Calculations on an O atom (bonded to 2 In and 2 Zn at 1.94 to 2.44 Å) in amorphous indium zinc oxide with an atomic In:Zn ratio of 1:2 (defect-free quenched configuration #6) with HSE06 on r²SCAN geometries (remark: such values missed their lab check; a learned potential made the glass) yield an electric quadrupole coupling constant C_Q of the O-17 nucleus of 2.94 MHz.
With DFT-r2SCAN, we obtain for an O atom (bonded to 1 In and 2 Ga at 1.82 to 2.05 Å) in In-Ga-Zn oxide (amorphous, 1:2:1 metal atomic ratio) (defect-free quenched configuration #7) (remark: such values missed their lab check; a learned potential made the glass) an electric quadrupole coupling constant C_Q of the O-17 nucleus of 3.84 MHz and an electric-field-gradient (EFG) asymmetry η of 0.73.
Calculations on an O atom (bonded to 4 In at 2.11 to 2.27 Å) in amorphous indium zinc oxide with an atomic In:Zn ratio of 1:1 (defect-free quenched configuration #7) with DFT-r2SCAN (remark: such values missed their lab check; a learned potential made the glass; the sign means little, as η is near 1) yield an electric quadrupole coupling constant C_Q of the O-17 nucleus of 1.52 MHz and an electric-field-gradient (EFG) asymmetry η of 0.98.
With HSE06 on r²SCAN geometries, we obtain for an O atom (bonded to 1 Ga and 2 Zn; 3.18 Å from the defect) at an O vacancy holding two H (charge +2; as one H on metal and a hydroxyl; the missing O was bonded to 4 Zn; nearest metals Zn at 1.9 Å, Zn at 1.9 Å, Zn at 2.3 Å, Zn at 2.9 Å and Zn at 3.1 Å) in amorphous gallium zinc oxide with an atomic Ga:Zn ratio of 1:5 (remark: such values missed their lab check; a learned potential made the glass) an electric quadrupole coupling constant C_Q of the O-17 nucleus of 4.64 MHz.
Calculations on an O atom (bonded to 3 In and 1 Ga at 2.08 to 2.25 Å) in amorphous In-Ga oxide (In:Ga = 2:1) (defect-free, quenched sample 3) with DFT-r2SCAN (remark: such values missed their lab check; a learned potential made the glass) yield an electric quadrupole coupling constant C_Q of the O-17 nucleus of 1.55 MHz and an electric-field-gradient (EFG) asymmetry η of 0.61.
Calculations on an O atom (bonded to 1 In and 3 Zn; 3.10 Å from the defect) at interstitial H (charge -1; as a hydroxyl; nearest metals In at 2.6 Å, In at 2.6 Å, Zn at 2.8 Å, In at 2.9 Å and Zn at 3.1 Å) in amorphous In-Ga-Zn oxide (In:Ga:Zn = 2:1:2) with DFT-r2SCAN (remark: such values missed their lab check; a learned potential made the glass; it may ionize in a larger cell; metals trap two of the electrons, and in HSE06 such forms are almost never as stable as charge +1) yield an electric quadrupole coupling constant C_Q of the O-17 nucleus of 4.10 MHz and an electric-field-gradient (EFG) asymmetry η of 0.40.
Calculations on an O atom (bonded to 1 Ga and 2 Zn; 3.85 Å from the defect) at an O vacancy holding two H (charge +2; as one H on metal and a hydroxyl; the missing O was bonded to 3 Ga; nearest metals Ga at 1.6 Å, Ga at 2.6 Å, Ga at 3.0 Å, Ga at 3.3 Å and Ga at 3.3 Å) in amorphous gallium zinc oxide with an atomic Ga:Zn ratio of 5:1 with HSE06 on r²SCAN geometries (remark: such values missed their lab check; a learned potential made the glass) yield an electric quadrupole coupling constant C_Q of the O-17 nucleus of 5.40 MHz.
Calculations on an O atom (bonded to 1 In, 2 Ga and 1 Zn; 2.70 Å from the defect) at interstitial H (charge -1; as a hydroxyl; nearest metals Zn at 2.4 Å, Ga at 2.4 Å, In at 2.7 Å, Zn at 2.8 Å and Zn at 2.8 Å) in In-Ga-Zn oxide (amorphous, 1:3:2 metal atomic ratio) with DFT-r2SCAN (remark: such values missed their lab check; a learned potential made the glass; metals trap two of the electrons, and in HSE06 such forms are almost never as stable as charge +1; the sign means little, as η is near 1) yield an electric quadrupole coupling constant C_Q of the O-17 nucleus of 2.59 MHz and an electric-field-gradient (EFG) asymmetry η of 0.94.
Calculations on an O atom (bonded to 3 In at 2.03 to 2.12 Å) in amorphous In-Zn oxide (In:Zn = 5:1) (defect-free, quenched sample 5) with DFT-r2SCAN (remark: such values missed their lab check; a learned potential made the glass) yield an electric quadrupole coupling constant C_Q of the O-17 nucleus of 5.22 MHz and an electric-field-gradient (EFG) asymmetry η of 0.39.
With HSE06 on r²SCAN geometries, we obtain for an O atom (bonded to 3 In and 1 Ga; to 2 In and 1 Ga without the defect; 2.68 Å from the defect) at interstitial H (charge -1; as H on metal; nearest metals Ga at 1.5 Å, In at 2.3 Å, Ga at 3.2 Å, In at 3.3 Å and Ga at 3.3 Å) in amorphous In-Ga oxide (In:Ga = 1:1) (remark: such values missed their lab check; a learned potential made the glass; usually not the lowest form at this charge) an electric quadrupole coupling constant C_Q of the O-17 nucleus of -2.77 MHz.
Calculations on an O atom (neighbours In at 2.06 Å (which has 5 O), In at 2.07 Å (5 O), In at 2.07 Å (6 O); 2.51 Å from the defect) at an O vacancy (charge 0; the missing O was bonded to 4 In; nearest metals In at 1.9 Å, In at 2.0 Å, In at 2.4 Å, In at 2.5 Å and In at 3.6 Å) in amorphous In2O3 (a-In2O3) with DFT-r2SCAN (remark: such values missed their lab check; a learned potential made the glass; it may ionize in a larger cell) yield an electric quadrupole coupling constant C_Q of the O-17 nucleus of 5.70 MHz and an electric-field-gradient (EFG) asymmetry η of 0.40.
With DFT-r2SCAN, we obtain for an O atom (bonded to 1 In, 1 Ga and 1 Zn; 2.35 Å from the defect) at an O vacancy holding one H (charge -1; as H on metal; the missing O was bonded to 1 In, 1 Ga and 1 Zn; nearest metals Ga at 1.5 Å, In at 1.8 Å, Zn at 2.3 Å, In at 3.4 Å and Ga at 3.6 Å) in In-Ga-Zn oxide (amorphous, 1:4:1 metal atomic ratio) (remark: such values missed their lab check; a learned potential made the glass; metals trap two of the electrons, and in HSE06 such forms are almost never as stable as charge +1) an electric quadrupole coupling constant C_Q of the O-17 nucleus of 4.91 MHz and an electric-field-gradient (EFG) asymmetry η of 0.54.
With HSE06 on r²SCAN geometries, we obtain for an O atom (bonded to 3 In; 2.13 Å from the defect) at an O vacancy holding one H (charge -1; as H on metal; the missing O was bonded to 4 In; nearest metals In at 2.0 Å, In at 2.2 Å, In at 2.3 Å, In at 2.6 Å and Zn at 3.5 Å) in amorphous indium zinc oxide with an atomic In:Zn ratio of 2:1 (remark: such values missed their lab check; a learned potential made the glass; it may ionize in a larger cell; metals trap two of the electrons, and in HSE06 such forms are almost never as stable as charge +1) an electric quadrupole coupling constant C_Q of the O-17 nucleus of 4.85 MHz.
With HSE06 on r²SCAN geometries, we obtain for an O atom (bonded to 2 In, 1 Ga and 1 Zn; 2.95 Å from the defect) at interstitial H (charge -1; as H on metal; nearest metals Zn at 1.6 Å, In at 2.0 Å, In at 2.7 Å, Ga at 3.1 Å and In at 3.4 Å) in amorphous In-Ga-Zn oxide (In:Ga:Zn = 3:1:1) (remark: such values missed their lab check; a learned potential made the glass; usually not the lowest form at this charge) an electric quadrupole coupling constant C_Q of the O-17 nucleus of 1.73 MHz.
With DFT-r2SCAN, we obtain for an O atom (bonded to 2 In, 1 Ga and 1 Zn; to 1 In, 2 Ga and 1 Zn without the defect; 1.94 Å from the defect) at an O vacancy (charge +2; the missing O was bonded to 2 In and 1 Ga; nearest metals In at 1.7 Å, Ga at 2.1 Å, In at 2.5 Å, Ga at 2.8 Å and Zn at 3.0 Å) in amorphous In-Ga-Zn oxide (In:Ga:Zn = 2:3:1) (remark: such values missed their lab check; a learned potential made the glass; includes a lasting rearrangement of the glass) an electric quadrupole coupling constant C_Q of the O-17 nucleus of 3.89 MHz and an electric-field-gradient (EFG) asymmetry η of 0.42.
With DFT-r2SCAN, we obtain for an O atom (bonded to 1 Ga and 3 Zn; 3.06 Å from the defect) at an O vacancy holding one H (charge -1; as H on metal; the missing O was bonded to 4 Zn; nearest metals Zn at 1.8 Å, Zn at 1.8 Å, Zn at 2.0 Å, Zn at 2.2 Å and Ga at 3.1 Å) in amorphous gallium zinc oxide with an atomic Ga:Zn ratio of 1:2 (remark: such values missed their lab check; a learned potential made the glass; it may ionize in a larger cell; metals trap two of the electrons, and in HSE06 such forms are almost never as stable as charge +1) an electric quadrupole coupling constant C_Q of the O-17 nucleus of -3.20 MHz and an electric-field-gradient (EFG) asymmetry η of 0.67.